Computed values

## monoclinic HfO2 (P21/c), barium-on-hafnium substitution paired with a nitrogen-on-oxygen substitution, charge +3, on the O site with 3 Hf at 2.04 to 2.14 Å
r2SCAN results
remark: such values missed their lab check
O 1s initial-state CLS (binding-energy scale, perfect-crystal reference) of one atom at a distance of 5.6 Å from the defect centre: 1.09 eV

## HfZrO4 (Pc), Mg on Hf's site next to Si on Hf's site, polar orthorhombic phase, Hf and Zr in alternate (001) planes, charge -2
r2SCAN results
remark: such values missed their lab check
O 1s initial-state CLS (binding-energy scale, perfect-crystal reference) of one atom at a distance of 1.0 Å from the defect centre: -0.06 eV
O 1s initial-state CLS (binding-energy scale, perfect-crystal reference) of one atom at a distance of 1.6 Å from the defect centre: 0.50 eV
initial-state contribution to the O 1s XPS binding-energy shift from the pristine crystal, averaged over 2 atoms 2.2 Å from the defect centre: 0.49 eV
O 1s initial-state CLS (binding-energy scale, perfect-crystal reference) of one atom at a distance of 2.6 Å from the defect centre: -0.73 eV
O 1s initial-state CLS (binding-energy scale, perfect-crystal reference) of one atom at a distance of 2.9 Å from the defect centre: -0.78 eV
initial-state O 1s core-level shift (CLS, binding-energy scale) from the perfect lattice for one atom in the shell 3.2 Å from the defect center, ranked 3rd of the shell's 3 site classes by decreasing value: -0.85 eV

## hexagonal La2O3 (P-3m1), Ge on La's site next to interstitial H, charge +2
r2SCAN results
remark: such values missed their lab check
O 1s initial-state CLS (binding-energy scale, perfect-crystal reference) of one atom at a distance of 3.6 Å from the defect centre: 0.15 eV
O 1s initial-state CLS (binding-energy scale, perfect-crystal reference) of one atom at a distance of 3.7 Å from the defect centre: 0.20 eV

## α-Al2O3, hafnium-on-aluminum substitution paired with a vacant aluminum site, charge -2
r2SCAN results
remark: such values missed their lab check
O 1s BE shift vs. defect-free bulk in the initial-state approximation (single atom 2.7 Å from the defect centre, higher-valued of 2 environments at this distance): -0.35 eV
O 1s initial-state CLS (binding-energy scale, perfect-crystal reference) of one atom at a distance of 3.0 Å from the defect centre: -0.99 eV
O 1s initial-state CLS (binding-energy scale, perfect-crystal reference) of one atom at a distance of 3.2 Å from the defect centre: -1.41 eV
O 1s initial-state CLS (binding-energy scale, perfect-crystal reference) of one atom at a distance of 3.5 Å from the defect centre: -1.89 eV
O 1s initial-state CLS (binding-energy scale, perfect-crystal reference) of one atom at a distance of 3.9 Å from the defect centre: -0.07 eV
O 1s initial-state CLS (binding-energy scale, perfect-crystal reference) of one atom at a distance of 4.1 Å from the defect centre: -1.88 eV

## bixbyite In2O3, gallium-on-indium substitution paired with a hafnium-on-indium substitution, charge +1, on the In site with 6 O at 2.18 Å and the In site with 6 O at 2.13 to 2.23 Å
r2SCAN results
remark: such values missed their lab check
O 1s initial-state CLS (binding-energy scale, perfect-crystal reference) of one atom at a distance of 0.8 Å from the defect centre: 0.34 eV
initial-state O 1s core-level shift (CLS, binding-energy scale) from the perfect lattice for one atom in the shell 2.5 Å from the defect center, ranked 3rd of the shell's 3 site classes by decreasing value: 0.26 eV
oxygen 1s initial-state chemical shift in binding energy, referenced to the perfect lattice, for the atom with the 2nd highest value among 3 distinct kinds lying 2.5 Å from the centre of the defect: 0.40 eV
initial-state O 1s BE shift vs. pristine bulk (one atom at 2.5 Å from the defect center, highest-valued of 3 distinct environments there): 0.50 eV
O 1s initial-state CLS (binding-energy scale, perfect-crystal reference) of one atom at a distance of 2.6 Å from the defect centre: 0.24 eV
O 1s initial-state CLS (binding-energy scale, perfect-crystal reference) of one atom at a distance of 2.9 Å from the defect centre: 0.30 eV

## monoclinic ZrO2 (P21/c), Cl on O's site next to La on Zr's site, charge 0, on the O site with 3 Zr at 2.05 to 2.16 Å
r2SCAN results
remark: such values missed their lab check
initial-state contribution to the O 1s XPS binding-energy shift from the pristine crystal, averaged over 3 atoms 2.3 Å from the defect centre: -0.16 eV
O 1s initial-state CLS (binding-energy scale, perfect-crystal reference) of one atom at a distance of 2.7 Å from the defect centre: -0.28 eV
O 1s initial-state CLS (binding-energy scale, perfect-crystal reference) of one atom at a distance of 3.0 Å from the defect centre: -0.08 eV
initial-state O 1s core-level shift (CLS, binding-energy scale) from the perfect lattice for one atom in the shell 3.5 Å from the defect center, ranked 3rd of the shell's 3 site classes by decreasing value: -0.27 eV
mean initial-state O 1s binding energy shift from the pristine crystal for 2 atoms at 3.5 Å from the defect centre, 2nd highest in value of 3 inequivalent sets there: -0.12 eV
initial-state O 1s BE shift vs. pristine bulk (one atom at 3.5 Å from the defect center, highest-valued of 3 distinct environments there): -0.05 eV

## α-quartz SiO2 (P3221), B on Si's site next to Mg on Si's site, charge -1
r2SCAN results
remark: such values missed their lab check
O 1s initial-state CLS (binding-energy scale, perfect-crystal reference) of one atom at a distance of 3.0 Å from the defect centre: -2.78 eV
Si 2p initial-state CLS (binding-energy scale, perfect-crystal reference) of one atom at a distance of 3.1 Å from the defect centre: -0.83 eV
O 1s initial-state CLS (binding-energy scale, perfect-crystal reference) of one atom at a distance of 3.1 Å from the defect centre: -1.18 eV
Si 2p initial-state CLS (binding-energy scale, perfect-crystal reference) of one atom at a distance of 3.5 Å from the defect centre: -0.42 eV
O 1s initial-state CLS (binding-energy scale, perfect-crystal reference) of one atom at a distance of 3.6 Å from the defect centre: -0.82 eV
Si 2p initial-state CLS (binding-energy scale, perfect-crystal reference) of one atom at a distance of 3.6 Å from the defect centre: -0.60 eV

## cubic Y2O3, hafnium-on-yttrium substitution paired with a vacant oxygen site, charge -1, on the Y site with 6 O at 2.25 to 2.33 Å
r2SCAN results
remark: such values missed their lab check
O 1s initial-state CLS (binding-energy scale, perfect-crystal reference) of one atom at a distance of 2.2 Å from the defect centre: 0.10 eV
O 1s initial-state CLS (binding-energy scale, perfect-crystal reference) of one atom at a distance of 2.3 Å from the defect centre: -0.16 eV
O 1s initial-state CLS (binding-energy scale, perfect-crystal reference) of one atom at a distance of 2.4 Å from the defect centre: -0.02 eV
O 1s initial-state CLS (binding-energy scale, perfect-crystal reference) of one atom at a distance of 2.6 Å from the defect centre: 0.07 eV
O 1s initial-state CLS (binding-energy scale, perfect-crystal reference) of one atom at a distance of 3.1 Å from the defect centre: -0.09 eV
O 1s initial-state CLS (binding-energy scale, perfect-crystal reference) of one atom at a distance of 3.4 Å from the defect centre: -0.11 eV